Computed values

At the DFT-PBEsol level, Al replacing Sn (Al_Sn) (next to 3 Si and 1 Sn) in ordered Sn0.3125Ge0.4375Si0.25 [P3m1, no. 156] (1/15 substitution) (remark: doubtful) shows a substitution energy of -0.05 eV.